{"formula": "diamond(111), with one H on each top C atom", "case": "0.88 nm² cell", "xc": "HSE06//r²SCAN+rVV10", "valence band maximum of the slab's upper half relative to vacuum [eV]": -4.24, "vacuum-referenced CBM projected on the upper half of the slab [eV]": -0.72}
{"formula": "germanium (100) surface, initially bare with p(2×2) buckled dimers, with 3.1 × 10¹⁴ F atoms/cm² adsorbed", "case": "simulation cell with a 1.28 nm² cross-section parallel to the surface", "xc": "r²SCAN+rVV10", "remark": "this method missed its lab check on level shifts", "valence band maximum of the slab's upper half relative to vacuum [eV]": -6.12, "vacuum-referenced CBM projected on the upper half of the slab [eV]": -5.38}
{"formula": "clean (2×2) adatom-reconstructed Si(111) surface, with rest atoms, after uptake of 11.7 Cl atoms/nm²", "case": "simulation cell with a 1.53 nm² cross-section parallel to the surface", "xc": "HSE06//r²SCAN+rVV10", "remark": "a rebuilt layer, which a real surface needn't reach; r2SCAN+rVV10 missed its lab check on level shifts", "valence band maximum of the slab's upper half relative to vacuum [eV]": -6.50, "vacuum-referenced CBM projected on the upper half of the slab [eV]": -4.86}